Calculated properties

Sr2RuGa (space group R3m), at 3 GPa | HSE | theoretical band gap: 0.00 eV
V4C2PS (space group P-6m2) | HSE | theoretical band gap: 0.00 eV